Calculated properties

transition-state theory on ωB97M-V//PBE0-D3(BJ) predicts that the gas-phase reaction AlH2(SiH3) → AlH + SiH4 (remark: not checked against measurements) has a log10 of the high-pressure rate constant in s⁻¹ (200 °C) of -7.4, a log10 of the high-pressure rate constant in s⁻¹ (300 °C) of -3.9 and a log10 of the high-pressure rate constant in s⁻¹ (400 °C) of -1.5. transition-state theory on PBE0-D3(BJ) predicts that the gas-phase reaction AlCl2(OiPr) → AlHCl2 + Me2CO (remark: not checked against measurements; the saddle lies below the separated products) has a log10 of the high-pressure rate constant in s⁻¹ (200 °C) of -0.4, a log10 of the high-pressure rate constant in s⁻¹ (300 °C) of 2.7 and a log10 of the high-pressure rate constant in s⁻¹ (400 °C) of 4.4. transition-state theory on PBE0-D3(BJ) gives the gas-phase reaction BiH2(OiPr) → BiH3 + Me2CO (remark: not checked against measurements) a log10 of the high-pressure rate constant in s⁻¹ (200 °C) of -7.5, a log10 of the high-pressure rate constant in s⁻¹ (300 °C) of -3.9 and a log10 of the high-pressure rate constant in s⁻¹ (400 °C) of -1.3. transition-state theory on ωB97M(2)//PBE0-D3(BJ) gives the gas-phase reaction In(NiPr2)3 → InH(NiPr2)2 + iPrN=CMe2 (remark: not checked against measurements) a log10 of the high-pressure rate constant in s⁻¹ (200 °C) of -2.1, a log10 of the high-pressure rate constant in s⁻¹ (300 °C) of 0.6 and a log10 of the high-pressure rate constant in s⁻¹ (400 °C) of 2.5.